| Compound | Space group | Case | Method | Remark | Result |
|---|---|---|---|---|---|
| NH₂- and NH-terminated a-Si₃N₄ (rearranged structure) | - | one impact of a neutral 15 eV Ar atom, incident along the normal, aimed at a point 0.1 Å from the highest Si atom, on a line that passes 0.60 Å from H 0.7 Å above the top and 0.66 Å from N at the top, slab at 0 K, depths below the host's highest atom, negative above it | r2SCAN molecular dynamics | the total energy wasn't well conserved; one trajectory, not a mean; a learned potential made the glass | rise in potential energy 1.3 fs into the simulation -0.01 eV; rise in potential energy 8.8 fs into the simulation 0.07 eV; rise in potential energy 16.3 fs into the simulation 0.84 eV; rise in potential energy 24.8 fs into the simulation 3.69 eV; rise in potential energy 29 fs into the simulation 5.08 eV; rise in potential energy 36.1 fs into the simulation 3.65 eV |
| amorphous Ga-Zn oxide (Ga:Zn = 1:5) | - | O atom (bonded to 2 Ga and 2 Zn at 1.93 to 2.12 Å), defect-free, quenched sample 2 | DFT-r2SCAN | such values missed their lab check; a learned potential made the glass | nuclear quadrupole coupling constant C_Q of ¹⁷O 2.46 MHz; η (EFG) 0.59 |
| amorphous Al₂O₃ with 7.2 OH/nm² | - | reaction [C6H5S]* + Mo(CO)6 → [C6H5S]Mo(CO)5* + CO at a full inhibitor layer of benzenethiol (bound by PhSH + OH* → C6H5S* + H2O; 2.7 per nm²), less one molecule per cell,, supercell area of 1.11 nm² | rev-vdW-DF2//r2SCAN+rVV10 | not checked against measurements; one patch of a glass that a learned potential made; the slab has a lower form | E_TS − E(separated reactants) 0.48 eV; reaction barrier from the adsorbed state 1.05 eV; reaction energy from the separated reactants to the adsorbed products -0.12 eV; reaction energy from the separated reactants to the separated products 0.03 eV |
| clean Si(001)-2x1 | - | reaction SiCl4(g) → SiCl3* + Cl* (dissociative adsorption; the two halves go to the two atoms of one dimer) at whichever two nearby dimer atoms give the lowest path (bare Si and bare Si), surface supercell of 2.36 nm² | transition-state theory on RPBE//r2SCAN+rVV10 | r2SCAN+rVV10 missed its lab check on barriers | log₁₀ of the rate of crossing the barrier from the gas, per free site, in s⁻¹, at p = 1 Torr and T = 400 °C -3.5; log₁₀ of the rate of crossing the barrier from the gas, per free site, in s⁻¹, at p = 1 Torr and T = 600 °C -2.3; log₁₀ of the rate of crossing the barrier from the gas, per free site, in s⁻¹, at p = 1 Torr and T = 800 °C -1.5; log₁₀ of the rate of crossing the barrier from the gas, per free site, in s⁻¹, at p = 1 Torr and T = 1000 °C -0.9 |
| (101)-oriented α-cristobalite SiO₂ with 4.9 × 10¹⁴ single ≡Si-OH groups per cm² | - | ordered monolayer of the silanetriol C12H12O3Si (O-H* + R-Si(OH)3 → O-Si(OH)2R* + H2O, R = biphenyl-4-yl) | r2SCAN+rVV10 on rev-vdW-DF2 geometries | this kind of calculation missed its lab check; the silanes aren't cross-linked; at one density or more, includes a rearrangement of the surface | surface density that minimises the energy per molecule, of the two values 2.45 and 4.9 2.45 molecules/nm² |
| Cd-doped InP (F-43m, 6.1×10²⁰ cm⁻³, 3.12% of In sites substituted) | - | periodic doping with neutral atoms, cell held at the pristine r2SCAN+rVV10 size and shape | DFT-r2SCAN | not checked against measurements | ⟨Δa/a⟩ expected on full cell relaxation -0.030 %; linear lattice strain per unit dopant concentration -0.49 Å3; theoretical bandgap variation arising from impurity-induced lattice strain alone 0.005 eV |
| N₂_i molecule in a-In-Ga-Zn-O at an In:Ga:Zn atomic ratio of 2:1:1 | - | for E_F at the CB minimum and a reservoir of N₂ gas, at the edge of a void where it settles at charge 0 as undissociated N₂, one N having zero metal coordination and its partner attached to Zn at 2.43 Å | DFT-HSE06 | a learned potential made the glass; not checked against measurements; without dispersion; one site in one model | E_f (q = 0) 0.54 eV |
| amorphous InGaZnO4 (cooled at 270 K/ps) | - | O atom (bonded to 1 In, 1 Ga and 1 Zn at 1.82 to 2.11 Å), defect-free, quenched sample 8 | LAK on r2SCAN geometries | such values missed their lab check; a learned potential made the glass; the sign means little, as η is near 1 | nuclear quadrupole coupling constant C_Q of ¹⁷O 2.18 MHz |
| NiAl | #221 | randomly located carbon interstitial defects (C_i), 2.8 per 100 host sites, initial site from a DFT search | DFT-PBEsol | the interstitials may not be on their most stable site; many interstitials left their starting site | Fermi-level DOS per atom 0.36 states/(eV atom) |
| 2×1 dimer-reconstructed (100) face of Si₀.₅Ge₀.₅, with one H bonded to each dimer atom, once it has adsorbed 13.1 × 10¹⁴ O cm⁻² | - | cell area 1.23 nm² | RPBE//r2SCAN+rVV10 | a rebuilt layer, which a real surface needn't reach; one random arrangement of the alloy; r2SCAN+rVV10 missed its lab check on level shifts | change in vacuum level on surface modification, aligned to the potential in the slab interior 0.18 eV |
| anatase TiO₂:Er,F (1 Er replacing Ti, 1 F replacing O, 8-formula-unit cell) | - | lowest arrangement found, stress-free, space group Cmm2 | r2SCAN+rVV10 | not checked against measurements | average distance from Ti to its bonded neighbors 1.937 angstrom; shortest nearest-neighbour bond length at Ti sites 1.863 angstrom; effective coordination number (ECoN) of Ti 5.8; greatest distance of any Ti atom from its ideal site 0.27 angstrom; average distance from Er to its bonded neighbors 2.194 angstrom; shortest nearest-neighbour bond length at Er sites 2.106 angstrom |
| second transition state in the aqueous cleavage of the Si-O bond of Si(CH3)(OH)2-OSiH3 (a cluster model of a low-k organosilicate) by F⁻ | - | 3 further explicit waters, etchant at 1 mol/L, associative path; at this point: Si-O breaks | ωB97M-V/SMD//B3LYP-D4 | - | WBI of the Si–O bond to the leaving group 0.22; intrinsic atomic orbital partial charge on the central silicon atom 1.84 e; leaving-oxygen IAO charge -1.03 e |
| CaSi | #63 | silicon self-interstitial | RPBE | the same calculation in r2SCAN missed its lab check on diffusion in compounds; a lower path may exist | migration energy along c, referenced to the lowest-energy metastable state on the migration path 0.22 eV |
| Mo(C6H6)2 adsorbed on Si-terminated Mo3Si(110) | - | - | detailed balance with unit sticking on optB88-vdW//rev-vdW-DF2 | the same calculation in rev-vdW-DF2 missed its lab check on binding energies | log10 of the desorption rate constant in s⁻¹ at 200 °C 5.4; log10 of the desorption rate constant in s⁻¹ at 300 °C 7.2; log10 of the desorption rate constant in s⁻¹ at 400 °C 8.5 |
| a 6-atom Pt cluster on monolayer WSe2 | - | lowest form found, unreacted with the surface | DFT-PBEsol | the same calculation in r2SCAN+rVV10 missed its lab check; the program warned about an electronic state | cluster binding energy per atom vs. separated adatoms on the surface (positive = bound) 1.13 eV; detachment energy of one atom to an isolated adatom 1.78 eV; energy per atom relative to the bulk metal 2.11 eV; cluster binding energy per atom with respect to atoms in vacuum (> 0 if bound) 4.30 eV; dissociation energy into adsorbed 4-atom and 2-atom clusters 2.81 eV; dissociation energy into adsorbed 3-atom and 3-atom clusters 3.22 eV |
| the reaction HCHO* → HCO* + H* on Ni(111) | - | - | RPBE//rev-vdW-DF2 | not checked against measurements | ΔE_rxn (species adsorbed separately) -0.35 eV |